Simulation summary

## Ti4C2O [C2/m]
r²SCAN results
ε2 at 3 eV excluding the intraband (Drude) term: 12
ε2 at 5 eV excluding the intraband (Drude) term: 10

## MgPt2Au [P4/mmm]
r²SCAN results
ε2 at 0.5 eV excluding the intraband (Drude) term: 56
ε2 at 0.75 eV excluding the intraband (Drude) term: 36
ε2 at 1 eV excluding the intraband (Drude) term: 24
ε2 at 1.25 eV excluding the intraband (Drude) term: 25
ε2 at 1.5 eV excluding the intraband (Drude) term: 30
ε2 at 2 eV excluding the intraband (Drude) term: 21

## Sc2NiRh [#225]
r²SCAN results
ε2 at 3 eV excluding the intraband (Drude) term: 8.4
ε2 at 5 eV excluding the intraband (Drude) term: 10

## TiNb3Al4 [#31]
r²SCAN results
ε2 at 0.5 eV excluding the intraband (Drude) term: 57
ε2 at 0.75 eV excluding the intraband (Drude) term: 42
ε2 at 1 eV excluding the intraband (Drude) term: 36
ε2 at 1.25 eV excluding the intraband (Drude) term: 33
ε2 at 1.5 eV excluding the intraband (Drude) term: 29
ε2 at 2 eV excluding the intraband (Drude) term: 25